Simulation summary

We ran PET-OMATPES, in a cluster expansion on structures that the potential relaxed and DFT didn't on MnFeCoSi in F-43m (pair: Fe Mn) (remark: not scaled to DFT) and found that its ordering energy by a learned potential's cluster expansion, scaled to DFT is 16 meV per atom.